DFT results

Crystal; Symmetry; Method; Result
B2 RuGa; Pm-3m; r²SCAN; "clean-limit London penetration depth (r2SCAN, with any spin-orbit correction) 32 nm; ξ_0 (clean limit, r2SCAN + any SOC correction) 471 nm; λ⟨ω²⟩ (r2SCAN, with any SOC correction) 132 meV²; electron-phonon-coupling-weighted log-average phonon energy 14.9 meV"
Fe2Zn (11-20) surface; P-3m1, trigonal; r²SCAN; E_vac − E_F 4.67 eV